Q: What does LAK on r2SCAN geometries give for an O atom (bonded to 1 In, 1 Ga and 1 Zn at 1.84 to 2.09 Å) in a-InGaZnO₄ (undefected host, quenched structure no. 2) (remark: such values missed their lab check; a learned potential made the glass)?
A: The ¹⁷O quadrupole coupling constant (C_Q) is 3.53 MHz.